Computed values

| crystal | space group | functional | computed band gap [eV] |
|---|---|---|---|
| CsAuHg | No. 44 | r2SCAN | 0.23 |
| HgSiO3 | Pnma | HSE06 | 4.27 |
| filled skutterudite BaRu4As12 | - | PBE | 0.00 |
| Ra2ScNbO6 | No. 166 | HSE06 | 4.08 |